Simulation summary

dried amorphous SiO2, with strained, exposed Si and 1.4 free OH per nm², C atom (in C4H10Ga; bonded to 3 H and C; one of 2 alike) of reacted GaEt3 (split into C4H10Ga (on O) and C2H5 (on Si)), coverage 0.69 per nm² by HSE06 ΔSCF on r2SCAN+rVV10 geometries (remark: its lab check passed, but had no case like this; one small patch, and a learned potential made the glass; the surface is metastable, as it has a lower form; other products may be lower) → C 1s core-electron binding energy (CEBE) from the adsorbate-free substrate's vacuum level on a scale anchored to one measured line 290.26 eV